Simulation summary

1. monoclinic hafnium(IV) oxide, pair made of fluorine incorporated on the oxygen sublattice and sulfur incorporated on the oxygen sublattice (F_O–S_O), charge 0, spin 1/2, on the O site with 3 Hf at a mean 2.08 Å and the O site with 3 Hf at a mean 2.08 Å, about C1 symmetry, nucleus: Hf with 7 O at 2.05 to 2.27 Å, 3.49 Å from the atom with the most spin: PBEsol on HSE06 geometries (remark: hardly checked against measurements for such a metal; this charge is never the stable one; the orbital term is left out, and may be large; the isotropic part lacks core polarization) isotropic ¹⁷⁷Hf hyperfine coupling a 7.86 MHz, axial ¹⁷⁷Hf hyperfine coupling b (A∥ = a + 2b) -0.43 MHz